First-principles data

compound  space group  case  theory  remark  enthalpy of formation [eV/atom]  experiment
Cs9K3In2As6  Pm, no. 6  -  r²SCAN+D3(BJ)-ATM  doubtful: it includes the strain energy of another functional's geometry  -0.57  -
WMoO6  Pm, no. 6  2D slab, layer number N = 1  r2SCAN meta-GGA  doubtful: it includes the strain energy of another functional's geometry  -2.13  -
SnPtS2Se2  C2/m, no. 12  -  DFT (PBE)  doubtful: it includes the strain energy of another functional's geometry  -0.37  -
MgHgSeTe  R3m, no. 160  -  DFT (PBEsol)  -  -0.60  -
HfZrN2S  Cm, no. 8  -  MACE-MPA-0+D3(BJ) (machine-learned potential)  -  -1.76  -
CeOS  P3m1, no. 156  2D slab, layer number N = 1  PBE+D3(BJ)  -  -2.52  -
SrCaF4  P4/mmm, no. 123  -  DFT (PBEsol)  -  -3.92  -
Na2In3SnPb2  Pmmm  -  DFT (PBE)  -  -0.10  -
Mg3FeSi2O8  Pmc2_1, no. 26  -  DFT (PBEsol)  -  -2.61  -
copper aluminate spinel  -  -  WC  doubtful: it includes the strain energy of another functional's geometry  -2.30  formation enthalpy = -1823 kJ/mol (298 K)
Hf4ZnSi  I422, no. 97  -  DFT (PBE)  -  -0.41  -
MoSeTe  P6_3mc, no. 186  2D slab, layer number N = 1  DFT-LDA  -  -0.36  -
ScGaAlInO6  R3  -  BLYP  doubtful: it includes the strain energy of another functional's geometry  -2.47  -
PbMg2IBr5  Pm, no. 6  -  PBE+D3(BJ)  -  -1.43  -
Ta2NbSnTe4Se4  -  2D slab  DFT (PBE)  -  -0.41  -
In4TeSeS2  Cm, no. 8  2D slab, layer number N = 1  PBE+D3(BJ)  -  -0.41  -